First-principles data

DFT-PBEsol gives Zr3TiO8 [Cm, monoclinic] an energy of mixing from TiO2 and ZrO2 in the C2/m structure of 9.737 meV/atom.
SevenNet-l3i5 (machine-learned potential) gives ZrTiO4 [Cm, monoclinic] an energy of mixing from TiO2 and ZrO2 in the C2/m structure of 27.77 meV/atom.